First-principles data

the reaction AlH2Cl* → AlHCl* + H* on Al/Ru-terminated RuAl(110) by r2SCAN+rVV10//rev-vdW-DF2 (remark: this method puts whole depositions too far uphill; the slab's lower magnetic state isn't used) -> reaction energy (each species adsorbed separately) 0.01 eV
β-Ga2O3, vacancy–Hf defect pair (V_Ga–Hf_Ga), on Ga bonded to 4 O at 1.84 Å on average and Ga bonded to 4 O at 1.84 Å on average, magnetization 2 μB per cell at charge +2 and 1 μB per cell at charge +1 by DD-r2SCAN (remark: one charge is never the lowest (negative U); the pair isn't bound at some charges; the carrier changes its orbital on the way; one vibration describes it poorly; the host also self-traps holes; such barriers missed their lab check, and real ones can be far lower) -> Marcus capture barrier (hole capture at charge +1) 0.00 eV